Calculated properties

According to r2SCAN+rVV10, Ag3SbTe4 (#121) has a volume of 32.5 Å³ per atom.
At the r2SCAN level, Hf5CrSb2 (I4/mcm) shows a volume of 20.8 Å³ per atom.